DFT results

Formula & Symmetry & Theory & Number of electrons in occupied 3d states per Ni atom & Normalized first moment of the occupied Ni 3d projected density of states about E$_{F}$ [eV] & Number of electrons in occupied 5s states per In atom & Normalized first moment of the occupied In 5s projected density of states about E$_{F}$ [eV] & Number of electrons in occupied 5p states per In atom & Normalized first moment of the occupied In 5p projected density of states about E$_{F}$ [eV] \\
\hline
orthorhombic CaNiIn$_{4}$ & Cmcm & r²SCAN & 9.0 & -1.72 & 1.2 & -5.52 & 2.2 & -3.07 \\